Simulation summary

Boltzmann equation in r2SCAN run on orthorhombic-I zirconia finished: off-diagonal fraction κ_OD/κ_L at 300 K (BTE, r2SCAN) = 6.04 %, anisotropy factor κ_lat(max)/κ_lat(min) at T = 300 K from the BTE with the r2SCAN meta-GGA = 1.25, lowest directional κ_L at 300 K (r2SCAN) = 9.40 W m⁻¹ K⁻¹, r2SCAN Boltzmann-equation mean phonon linewidth relative to frequency at 300 K = 1.66 %, Tr(κ_L)/3 at 300 K from DFT (r2SCAN) and the Boltzmann transport equation = 10.87 W m⁻¹ K⁻¹; vs experiment: ZrO2 (phase not stated): thermal conductivity = 2 W/(m K) (273 to 1473 K)